PBEsol on HSE06 geometries predicts that a Be–P defect pair (Be_i–P_N) in wurtzite GaN [P6_3mc] (charge +1, spin 1/2, about Cs symmetry, nucleus: Ga with 3 N at 1.92 Å and 1 P at 2.24 Å, 4.3 Å from the atom with the most spin) (remark: this charge is never the stable one) has a C_Q(⁶⁹Ga) of 26.6 MHz and a spin density integrated over the atom's Voronoi cell of 0.019 electrons.

HSE06 predicts that a Ti–Ge defect pair (Ti_Ga–Ge_Ga) in β-Ga2O3 (charge +1, spin 1/2, on the Ga site with 4 O at a mean 1.84 Å and the Ga site with 6 O at a mean 2.00 Å, about C1 symmetry, nucleus: Ga with 6 O at 1.93 to 2.04 Å, 3.11 Å from the atom with the most spin) has a C_Q(⁶⁹Ga) of 14.7 MHz, a η_EFG of 0.07, a spin density integrated over the atom's Voronoi cell of 0.004 electrons, a s contribution to the site's PAW-sphere spin magnetisation of 0.004 electrons, a p-projected spin magnetization within the atom's PAW sphere of 0.001 electrons and an integrated d spin density inside the atomic PAW sphere of 0.001 electrons.